Crystal	System	Theory	Remark	O 1s binding energy shift in the initial-state approximation, relative to the O mean in the pristine film [eV]	Initial-state O 1s core-level binding energy shift relative to the same atom in the defect-free structure [eV]
amorphous InGaZnO4 with a low mass density of 5.24 g cm⁻³	O atom (of a hydroxyl; neighbours In at 2.02 Å (which has 4 O), In at 2.12 Å (5 O); H at 0.996 Å; 1.0 Å from the defect) at interstitial H (charge +1; as a hydroxyl; nearest metals Zn at 2.4 Å, In at 2.5 Å, In at 2.7 Å, In at 2.7 Å and Zn at 3.6 Å)	r²SCAN	not checked against measurements; a learned potential made the glass; without the cell's charged background, about 0.2 eV higher per unit of positive charge; with the core hole its sign may differ	0.49	1.12